When H_i near the a-HfO2/a-In3GaZn2O8 interface (a-HfO2, 5.6 Å from interface 2, bonding 1 Hf + 1 O (charge +1) / 2 Hf (charge -1), EF = Ev of a-In3GaZn2O8, vs. the H2 molecule) is calculated with HISS (remark: one site in one model; its depth differs with its charge; not checked against measurements), the formation energy of the defect with charge q = -1 is 4.34 eV.
When nitrogen on the oxygen site near the interface of a-Al2O3 on a-InGaZn4O7 (2.2 Å into the amorphous InGaZn4O7 from interface 1, at a site bonded to 4 Zn, Fermi level at the VBM of amorphous InGaZn4O7, against N2 molecules and O2 molecules) is calculated with HSE06 hybrid DFT (remark: one site in one model; includes a wider rearrangement of the stack; not checked against measurements), the formation energy of the defect with charge q = +5 is -2.19 eV and the formation energy of the defect with charge q = +4 is -1.03 eV.